Calculated properties

Y<sub>3</sub>PdMg<sub>2</sub> in #123 by PBEsol => elastic stiffness coefficient c<sub>33</sub> 57.74 GPa, elastic stiffness coefficient c<sub>44</sub> 30.28 GPa, VRH Poisson's ratio 0.305, v<sub>L</sub> (polycrystal) 4.277 km s⁻¹, transverse acoustic velocity v<sub>T</sub> in polycrystalline form 2.267 km s⁻¹, Θ<sub>D</sub> (elastic) 260.3 K